Simulation summary

hydroxylated rutile SnO2(110) with 4.7 terminal OH and 4.7 bridging OH per nm², reaction O-H* + SnMe(NMe2)3 → O-Sn(NMe2)3* + CH4 (first ligand exchange), 1.29 nm² slab cell
functional: r²SCAN+rVV10
remark: charge probably enters the slab's conduction band, so it's sensitive to the k-mesh and method; sensitive to the slab's thickness
ZPE(TS) − ZPE(adsorbed state): -0.13 eV
ZPE shift of the initial-state adsorption energy (before reaction): 0.01 eV